Simulation summary

ordered Mg₀.₂₅Cd₀.₂₅Zn₀.₅Te [#156] was studied in HSE12, where its calculated smallest direct gap equals 2.326 eV.
TlSe-type In₀.₅Ga₀.₅Te was studied in r²SCAN, where its lattice constant a equals 8.536 Å, its lattice constant c equals 6.785 Å, its density equals 5.908 g/cm³, its mean distance to the nearest neighbour equals 2.838 Å, its shortest distance from Te to its first shell of neighbours equals 2.653 Å and its longest distance from Te to its first shell of neighbours equals 2.653 Å.
Within AM05, CaPb₂O₅ [#2] is found to have an electron effective mass of 0.31 electron masses.
In the lab, unstrained HfSe2 (P-3m1) shows a = 3.75, c = 6.16 Å (X-ray diffraction) and a density of 7.46 g/cm³. Within HSE06+D3, 1T-HfSe2 [P-3m1] (+4.5% uniaxial strain along [1-100]) is found to have a lattice constant a of 3.856 Å, a lattice constant c of 6.284 Å, a density of 7.087 g/cm³, a mean distance to the nearest neighbour of 2.662 Å, a shortest distance from Se to its first shell of neighbours of 2.662 Å and a longest distance from Se to its first shell of neighbours of 2.704 Å.